* non-crystalline Ta₂O₅, reaction Ta-O + HBr → Ta-Br + H-O of one molecule with one Ta-O bond, lowest of all such bonds tested: rev-vdW-DF2 on r2SCAN+rVV10 geometries (remark: the same calculation in r2SCAN+rVV10 missed its lab check on reaction energies; a learned potential made the glass; the search is unsure in glasses with a metal; the attacked bond doesn't fully break) energy of reaction from the separated gas molecule and glass, negative when energetically favored -0.19 eV